Computed values

Crystal  Symmetry  Functional  Volume per atom [Å^3/atom]
Cu3Al15TeS23  P1  r2SCAN+rVV10  20.5
Sn5O8  #29  r2SCAN+rVV10  13.8
Cs2H  P42/mnm  r2SCAN  50.8
RuIr  R-3m  r2SCAN  13.9
Pd2PtAl6  Immm  PBEsol  17.0
Sc3Nb6C8  #162  r2SCAN  12.3
Zn2AuAlSe4  #166  r2SCAN  23.1
LiGdHg2Cd12S16  #8  r2SCAN+rVV10  25.1